DFT results

* hexagonal La2O3 (P-3m1), +0.8% biaxial strain in the (10-10) plane: r2SCAN meta-GGA lowest optical phonon frequency at Γ (imaginary shown as negative) 101.4 cm⁻¹, isotropic average of the lattice thermal conductivity tensor at 300 K 3.573 W/(m·K), in-plane (⊥ c) lattice thermal conductivity at 300 K 3.655 W/(m·K), lattice contribution to the c-axis thermal conductivity at 300 K 3.409 W/(m·K), directionally averaged lattice thermal conductivity at 300 K without isotope scattering 3.574 W/(m·K)
* ferroelectric LiTaO3 (R3c), +3% uniaxial strain along [0001]: r2SCAN meta-GGA (remark: doubtful) lattice contribution to the c-axis thermal conductivity at 300 K 7.581 W/(m·K) [lab value: unstrained LiTaO3 (R3c): thermal conductivity = 4.04 W/(m K) (single crystal, manufacturer's value)]
* Au2Ag4NaRbS4 (C2/m): BLYP (remark: doubtful: the cell and its end members may not have kept one structure) alloy formation enthalpy from the C2/m parent compounds RbAg2AuS2 and NaAg2AuS2 7.553 meV/atom
* Hf2ZrTiN4 (hafnium zirconium titanium nitride) (Pmm2): DFT (PBEsol) DOS within ~0.2 eV of EF 0.346 states/eV per atom, modulus of rigidity (Hill average) 172.1 GPa, polycrystalline Young's modulus (Hill) 427.5 GPa, Poisson's ratio from the Hill-averaged bulk and shear moduli 0.242, vL (polycrystal) 6.984 km s⁻¹, isotropic aggregate VS 4.075 km s⁻¹
* In4PbP4Se (R3m): HSE06 hybrid DFT formation enthalpy -0.27 eV/atom
* TaVGe (tantalum vanadium germanide) (Fmmm), lattice parameters set to TaNbGe values: DFT (PBEsol) DOS within ~0.2 eV of EF 0.984 states/eV per atom, isotropically averaged Drude plasma energy 3.094 eV, orientation-averaged ρλ product 13.44 10⁻¹⁶ Ω m²
* Nb-Ru-Sn compound Nb6RuSn (Pm-3): HSEsol calculated bandgap 0.00 eV
* ScNbC2 (scandium niobium carbide) (R-3m): r2SCAN meta-GGA calculated bandgap 0.00 eV
* gamma-MoC (P-6m2), +1% biaxial strain in the (10-10) plane: AM05 DOS within ~0.2 eV of EF 0.218 states/eV per atom, average Fermi velocity 5.478 10⁵ m/s
* Ga7As4Sb3 (R3m), at a pressure of 8 GPa: r2SCAN meta-GGA length of lattice vector a 4.012 Å, c-axis lattice parameter 68.95 Å, volumetric mass density 5.978 g/cm^3, mean nearest-neighbour distance 2.417 Å, shortest As–neighbor distance in the first coordination shell 2.374 Å, d_max from As to its first coordination shell 2.429 Å
* Al3InSbAs3 (P3m1), +3% (10-10) biaxial strain, out-of-plane dimension fixed: PET-OMat-S (machine-learned potential) energy relative to the unstrained structure 19.00 meV/atom, direction-averaged in-plane stress σip (positive for tension) 3.570 GPa
* In3NAs2 (P3m1): DFT (PBEsol) (remark: without LO-TO splitting) highest Γ-point phonon frequency 484 cm⁻¹